First-principles data

wurtzite ZnO (P63mc), Sn on Zn's site, charge +2, atom: O with 1 Sn at 1.97 Å and 3 Zn at 2.07 to 2.09 Å, 2.0 Å from the defect / r²SCAN ΔSCF (remark: such values missed their lab check) / core-level O 1s binding-energy shift (relative to the perfect crystal) 1.78 eV / initial-state part of the O 1s shift (relative to the perfect crystal) 1.92 eV / final-state (screening) part of the O 1s shift (relative to the perfect crystal) -0.14 eV
amorphous InGaZnO4 of low density (5.24 g/cm³), O atom (bonded to 2 Ga and 1 Zn at 1.84 to 1.98 Å), defect-free, quenched sample 2 / r2SCAN meta-GGA (remark: such values missed their lab check; a learned potential made the glass) / quadrupole coupling C_Q of ¹⁷O 5.71 MHz / field-gradient asymmetry η 0.38